DFT results

electron-impact fragmentation of WCl5(NiPr2) gas into the cation WCl4(NiPr2)⁺ and the atomic anion Cl⁻ by PBE0-D3(BJ)//ωB97X-D3(BJ) (remark: not checked against measurements) → 0 K thermochemical threshold energy 5.80 eV
gas-phase ion-pair formation e⁻ + Mo(NCMe)2 → Mo(NCMe)⁻ + MeCN⁺ + e⁻, NCMe: acetonitrile by B2GP-PLYP-D3(BJ)//ωB97X-D3(BJ) (remark: not checked against measurements; a ground state's spin is unsure) → 0 K thermochemical threshold energy 13.42 eV